DFT results

crystal; system; theory; remark; segregation energy relative to an interstitial site in bulk Rh (negative = favorable segregation) [eV]
B at the fcc Rh Σ7 (321)[-111] symmetric tilt GB; minimum-energy interstitial configuration, one solute per 0.81 nm²; DFT (r2SCAN); this method missed its lab check; -1.07